Calculated properties

Cl on a Ru site at the Σ7 (321)[-111] symmetric tilt grain boundary of CsCl-structured RuAl, solute at the Ru site with the most free volume, 1 atom per 1.00 nm² by r²SCAN (remark: not checked against measurements) => segregation energy from a substitutional site in bulk RuAl (negative if bound) -1.64 eV